Calculations on interstitial carbon near the 4H-SiC(0001)/Al2O3 interface (interface 2 between 4H-SiC (C face, (000-1)) and amorphous Al2O3, 4.4 Å into the Al2O3, bonded to 1 Al + 2 O at charge +2, to 3 Al + 1 O at charge -2) with hybrid DFT (HSE06) (remark: one site in one model; shallow levels aren't counted; includes a wider rearrangement of the stack; the defect moves or rebonds away from this site) yield a most stable defect charge state at the valence-band edge of 4H-SiC of 2 e and a stable charge state for E_F at the 4H-SiC conduction band minimum of -2 e. With TASK, we obtain for interstitial carbon near the interface of nitridated SiO2 on 4H-polytype SiC(11-20) (0.9 Å into the 4H-SiC from interface 2, bonded to 1 O at charge +2, bonded to 1 N + 3 Si at charge -2) (remark: one site in one model; shallow levels aren't counted; includes a wider rearrangement of the stack; its depth differs with its charge) a most stable defect charge state at the valence-band edge of 4H-SiC of 2 e and a stable charge state for E_F at the 4H-SiC conduction band minimum of -2 e.